Simulation summary

## bixbyite Y₂O₃, native O interstitial complexed with a native O interstitial, charge +1, spin 1/2, about C1 symmetry, nucleus: O with 1 O at 1.32 Å and 3 Y at 2.33 to 2.64 Å, 1.32 Å from the atom with the most spin
DD-PBE0 on HSE06 geometries results
isotropic ¹⁷O HFCC: -31.7 MHz
¹⁷O anisotropic HFCC A_aniso (A∥ = A_iso + 2A_aniso): -67.4 MHz
e²qQ/h for ¹⁷O: -15.0 MHz
N↑ − N↓ in the atom's Voronoi cell: 0.375 electrons

## bixbyite In2O3 (space group Ia-3), Ag on In's site, charge -1, spin 1/2, on the In site with 6 O at a mean 2.19 Å, about C2 symmetry, nucleus: O with 3 In at 2.13 to 2.18 Å and 1 Ag at 2.29 Å, 2.29 Å from the atom with the most spin, mean of 2 alike
r2SCAN on HSE06 geometries results
remark: in a test radical the isotropic part was over 25% off the all-electron value
isotropic ¹⁷O HFCC: -38.9 MHz
¹⁷O anisotropic HFCC A_aniso (A∥ = A_iso + 2A_aniso): -17.8 MHz

## rutile SnO₂, Ni-for-Sn substitution, charge +1, spin 1/2, about C2v symmetry, nucleus: O with 1 Ni at 1.93 Å and 2 Sn at 2.30 Å, with the most spin
DD-PBE0 on HSE06 geometries results
isotropic ¹⁷O HFCC: -58.8 MHz
¹⁷O anisotropic HFCC A_aniso (A∥ = A_iso + 2A_aniso): -132 MHz
e²qQ/h for ¹⁷O: -12.0 MHz
N↑ − N↓ in the atom's Voronoi cell: 0.912 electrons

## monoclinic ZrO₂, Si-for-Zr substitution complexed with a F-for-O substitution, charge 0, spin 1/2, on the O site with 4 Zr at a mean 2.21 Å, about C1 symmetry, nucleus: O with 1 Si at 1.68 Å and 2 Zr at 2.15 Å, 1.68 Å from the atom with the most spin
r2SCAN on HSE06 geometries results
remark: this charge is never the stable one; in a test radical the isotropic part was over 25% off the all-electron value
isotropic ¹⁷O HFCC: -29.6 MHz
¹⁷O anisotropic HFCC A_aniso (A∥ = A_iso + 2A_aniso): -7.79 MHz

## beta-Ga₂O₃, Zn-for-Ga substitution complexed with a Fe-for-Ga substitution, charge 0, spin 2, on the Ga site with 4 O at a mean 1.84 Å and the Ga site with 6 O at a mean 2.00 Å, about C1 symmetry, nucleus: O with 3 Ga at 1.86 to 2.06 Å and 1 Fe at 2.13 Å, 2.13 Å from the atom with the most spin
r2SCAN on HSE06 geometries results
remark: in a test radical the isotropic part was over 25% off the all-electron value
isotropic ¹⁷O HFCC: -12.3 MHz
¹⁷O anisotropic HFCC A_aniso (A∥ = A_iso + 2A_aniso): -3.22 MHz

## α-Al₂O₃, Co-for-Al substitution, charge -2, spin 1, about C3 symmetry, nucleus: O with 4 Al at 1.81 to 2.08 Å, 4.23 Å from the atom with the most spin, mean of 3 alike
HSE06 results
isotropic ¹⁷O HFCC: -0.89 MHz
¹⁷O anisotropic HFCC A_aniso (A∥ = A_iso + 2A_aniso): -0.18 MHz
N↑ − N↓ in the atom's Voronoi cell: 0.001 electrons
p-projected spin magnetization within the atom's PAW sphere: 0.001 electrons

## rocksalt MgO, Na-for-Mg substitution complexed with a Na-for-Mg substitution, charge -1, spin 1/2, about C2v symmetry, nucleus: O with 4 Mg at 2.00 to 2.07 Å and 2 Na at 2.21 Å, 3.37 Å from the atom with the most spin
r2SCAN on HSE06 geometries results
remark: HSE06, which gave the structure, may spread the hole too far; in a test radical the isotropic part was over 25% off the all-electron value
isotropic ¹⁷O HFCC: -6.74 MHz
¹⁷O anisotropic HFCC A_aniso (A∥ = A_iso + 2A_aniso): -10.2 MHz

## zircon-type ZrSiO₄, La-for-Zr substitution, charge +1, spin 1, about C1 symmetry, nucleus: O with 1 Si at 1.66 Å and 2 Zr at 2.23 to 2.29 Å, 5.67 Å from the atom with the most spin
HSE06 results
remark: the defect's images may have set the spin's place
isotropic ¹⁷O HFCC: -22.6 MHz
¹⁷O anisotropic HFCC A_aniso (A∥ = A_iso + 2A_aniso): -28.7 MHz
N↑ − N↓ in the atom's Voronoi cell: 0.350 electrons
integrated s spin density inside the atomic PAW sphere: 0.008 electrons
p-projected spin magnetization within the atom's PAW sphere: 0.301 electrons

## HfZrO₄ (space group #7), Cr-for-Hf substitution, polar orthorhombic phase, Hf and Zr in alternate (001) planes, charge -1, spin 3/2, about C1 symmetry, nucleus: O with 1 Cr at 1.94 Å and 2 Zr at 2.02 to 2.17 Å, 1.94 Å from the atom with the most spin
DD-PBE0 on HSE06 geometries results
isotropic ¹⁷O HFCC: 2.03 MHz
¹⁷O anisotropic HFCC A_aniso (A∥ = A_iso + 2A_aniso): 1.97 MHz
e²qQ/h for ¹⁷O: -2.67 MHz
N↑ − N↓ in the atom's Voronoi cell: 0.018 electrons

## o-HfO₂ (space group #29), N-for-O substitution complexed with an Al-for-Hf substitution, charge -1, spin 1/2, on the O site with 3 Hf at a mean 2.10 Å, about C1 symmetry, nucleus: O with 4 Hf at 2.12 to 2.27 Å, 2.91 Å from the atom with the most spin
PBEsol on HSE06 geometries results
remark: the electron may be partly the host's own
isotropic ¹⁷O HFCC: -4.61 MHz
¹⁷O anisotropic HFCC A_aniso (A∥ = A_iso + 2A_aniso): -3.62 MHz
e²qQ/h for ¹⁷O: -1.05 MHz
N↑ − N↓ in the atom's Voronoi cell: 0.023 electrons

## 4H-SiC, O in an interstitial position complexed with antisite Si on the C sublattice, 4H polytype, charge -1, spin 1/2, on the hexagonal site of C, about Cs symmetry, nucleus: O with 4 Si at 1.82 to 1.90 Å, part of the defect, 1.82 Å from the atom with the most spin
PBEsol on HSE06 geometries results
remark: this charge is never the stable one
isotropic ¹⁷O HFCC: -68.1 MHz
¹⁷O anisotropic HFCC A_aniso (A∥ = A_iso + 2A_aniso): -21.4 MHz
e²qQ/h for ¹⁷O: -4.71 MHz
N↑ − N↓ in the atom's Voronoi cell: 0.123 electrons

## zircon-type HfSiO₄, P-for-Si substitution complexed with a F-for-O substitution, charge -1, spin 1/2, about C1 symmetry, nucleus: O with 1 Si at 1.66 Å and 2 Hf at 2.07 to 2.28 Å, 2.87 Å from the atom with the most spin
DD-PBE0 on HSE06 geometries results
remark: this charge is never the stable one
isotropic ¹⁷O HFCC: -12.7 MHz
¹⁷O anisotropic HFCC A_aniso (A∥ = A_iso + 2A_aniso): -1.93 MHz
e²qQ/h for ¹⁷O: 3.25 MHz
N↑ − N↓ in the atom's Voronoi cell: 0.015 electrons

## tetragonal SrTiO₃, Co-for-Ti substitution, charge 0, spin 1/2, about C1 symmetry, nucleus: O with 1 Co at 1.83 Å, 1 Ti at 2.13 Å and 4 Sr at 2.63 to 2.79 Å, 1.83 Å from the atom with the most spin
r2SCAN on HSE06 geometries results
remark: some of the distortion may be the host's own; in a test radical the isotropic part was over 25% off the all-electron value
isotropic ¹⁷O HFCC: -9.86 MHz
¹⁷O anisotropic HFCC A_aniso (A∥ = A_iso + 2A_aniso): -15.5 MHz

## α-quartz SiO₂, S-for-O substitution complexed with a N-for-O substitution, charge 0, spin 1/2, about C1 symmetry, nucleus: O with 2 Si at 1.60 to 1.61 Å, 5.37 Å from the atom with the most spin
DD-PBE0 on HSE06 geometries results
isotropic ¹⁷O HFCC: -2.31 MHz
¹⁷O anisotropic HFCC A_aniso (A∥ = A_iso + 2A_aniso): -1.06 MHz
e²qQ/h for ¹⁷O: -5.52 MHz
N↑ − N↓ in the atom's Voronoi cell: 0.006 electrons

## wurtzite ZnO, Bi-for-Zn substitution, charge +2, spin 1/2, about C3v symmetry, nucleus: O with 3 Zn at 2.06 to 2.07 Å and 1 Bi at 2.11 Å, 3.38 Å from the atom with the most spin
HSE06 results
isotropic ¹⁷O HFCC: -60.9 MHz
¹⁷O anisotropic HFCC A_aniso (A∥ = A_iso + 2A_aniso): -28.6 MHz
e²qQ/h for ¹⁷O: -4.02 MHz
asymmetry of the EFG tensor: 0.00
N↑ − N↓ in the atom's Voronoi cell: 0.161 electrons
integrated s spin density inside the atomic PAW sphere: 0.008 electrons

## rutile GeO₂ (space group #136), O vacancy complexed with an As-for-Ge substitution, charge 0, spin 1/2, about Cs symmetry, nucleus: O with 2 Ge at 1.82 to 1.86 Å and 1 As at 1.99 Å, 4.59 Å from the atom with the most spin
DD-PBE0 on HSE06 geometries results
remark: this charge is never the stable one
isotropic ¹⁷O HFCC: -36.7 MHz
¹⁷O anisotropic HFCC A_aniso (A∥ = A_iso + 2A_aniso): -6.75 MHz
e²qQ/h for ¹⁷O: 7.22 MHz
N↑ − N↓ in the atom's Voronoi cell: 0.040 electrons

## anatase TiO₂ (space group #141), Ni-for-Ti substitution, charge +1, spin 1/2, about Cs symmetry, nucleus: O with 1 Ni at 1.84 Å and 2 Ti at 2.17 to 2.39 Å, with the most spin
r2SCAN on HSE06 geometries results
remark: a lower, rearranged state exists; in a test radical the isotropic part was over 25% off the all-electron value
isotropic ¹⁷O HFCC: -108 MHz
¹⁷O anisotropic HFCC A_aniso (A∥ = A_iso + 2A_aniso): -126 MHz